Computed values

La2Pd2Zn intermetallic (C2/m)
functional: MACE-MPA-0 (machine-learned potential)
cell volume per atom: 23.4 Å³/atom

Ti3GaAl2 intermetallic (C2/m)
functional: GGA-PBEsol
cell volume per atom: 15.5 Å³/atom

Na2SeS (P63mc)
functional: PBEsol+D3
cell volume per atom: 22.3 Å³/atom

hafnium zirconium ruthenium sulfide (Hf5ZrRuS) (P1)
functional: r²SCAN
cell volume per atom: 20.3 Å³/atom

Al5P3As2 (C2)
functional: PET-MAD-S 1.6 (machine-learned potential)
cell volume per atom: 21.4 Å³/atom

AuCoS2 (P2/c)
functional: r2SCAN+rVV10
cell volume per atom: 16.4 Å³/atom

TaCuZn2 intermetallic (Cmmm)
functional: r²SCAN
cell volume per atom: 14.1 Å³/atom

Bi2La8As3PTe2 (C2/m)
functional: PET-OMAD-S (machine-learned potential)
cell volume per atom: 31.2 Å³/atom

CoSr3C3N3 (P63/m)
functional: r2SCAN+rVV10
cell volume per atom: 17.4 Å³/atom

Mg3Hf2TiPd6 intermetallic (Cmmm)
functional: r2SCAN-L
cell volume per atom: 17.1 Å³/atom

AuInSn intermetallic (F-43m)
functional: GGA-PBEsol
cell volume per atom: 24.1 Å³/atom

gold tin antimonide (AuSn2Sb) (R-3m)
functional: MACE-MPA-0 (machine-learned potential)
cell volume per atom: 26.5 Å³/atom